Calculated properties

TaW2Mo in Cmm2, (010) surface, 6.8 Å film | LDA | electron work function: 5.03 eV
AuCuSb2 in P-3m1, (10-10) surface, 7.4 Å film | r²SCAN | electron work function: 4.40 eV